silicon carbide (SiC) (No. 186), interstitial Na at the C core of the basal 90° Shockley partial, 4H polytype, Burgers vector 1/3⟨1-100⟩, line along ⟨11-20⟩, glide plane (0001), core structure: glide set, with the double-period reconstruction, one defect per 12.3 Å of line
functional: r2SCAN
nearest-neighbour distance of Na in the bulk, charge state +1: 2.09 angstrom
Lowdin charge of Na, bulk defect in charge state +1: 0.82 e